Simulation summary

a-HfO2 (6.7 OH/nm²), diethylzinc adsorbed, 1.19 nm² supercell / optB88-vdW//r2SCAN+rVV10 (remark: not checked against measurements; one patch of a glass that a learned potential made) / energy change on adsorption of the intact molecule (negative if bound) -1.00 eV
amorphous SiO2 with 4.1 OH per nm², tetrakis(dimethylamido)hafnium adsorbed on a full inhibitor layer of octylphosphonic acid (bound by OctPO3H2 + OH* → PC8H18O3* + H2O; 4.1 per nm²), 1.45 nm² cell / transition-state theory on ωB97M-V//r2SCAN+rVV10 (remark: not checked against measurements; one patch of a glass that a learned potential made; the slab has a lower form; with estimated vibrations) / Arrhenius desorption activation energy of the intact molecule at 250 °C 0.84 eV / log10[k_des,mol (s⁻¹)] at 150 °C 9.0 / log10[k_des,mol (s⁻¹)] at 250 °C 11.0 / log10[k_des,mol (s⁻¹)] at 350 °C 12.3
clean (111) surface of copper, reaction [C6H6N]* + Si(NCO)4 → NCO* + [C6H6N]Si(NCO)3 at a full inhibitor layer of aniline (bound by aniline → C6H6N* + ½ H2; 5.4 per nm²), 1.48 nm² supercell, gas pressure 10 Pa / transition-state theory on rev-vdW-DF2//r2SCAN+rVV10 (remark: not checked against measurements; a higher saddle may lie on the way; a surface atom is drawn up, over an unknown barrier; an unconfirmed saddle; with estimated vibrations) / Arrhenius activation energy of the surface reaction starting from the adsorbed state at 250 °C 1.91 eV / base-10 logarithm of the unimolecular rate constant from the adsorbed state in s⁻¹ at 250 °C -6.6 / base-10 logarithm of the reverse rate coefficient in s⁻¹ at 250 °C 4.2 / log10 of the reaction probability at 250 °C -21.8
clean TiN(100), RuO4 adsorbed on a full inhibitor layer of diethyl sulfide (bound by Et2S → C2H5S* + C2H5*; 2.2 per nm²), 1.78 nm² supercell / r2SCAN+rVV10 (remark: not checked against measurements; its electronic state is in doubt) / energy change on adsorption of the intact molecule (negative if bound) -5.56 eV
clean (0001) surface of ruthenium, tricarbonyl(trimethylenemethane)ruthenium adsorbed on a full inhibitor layer of p-toluidine (bound by toluidine → C7H8N* + ½ H2; 1.9 per nm²), 1.57 nm² supercell / optB88-vdW//r2SCAN+rVV10 (remark: not checked against measurements; it binds more strongly between the inhibitors) / energy change on adsorption of the intact molecule (negative if bound) -0.63 eV
clean (110) surface of tungsten, MoF6 adsorbed on a full inhibitor layer of aniline (bound by aniline → C6H6N* + ½ H2; 2.7 per nm²), 1.48 nm² supercell, gas pressure 10 Pa / transition-state theory on r2SCAN+rVV10 (remark: not checked against measurements; with estimated vibrations) / lg θeq for molecular adsorption at 400 °C, with no reactions considered 0.0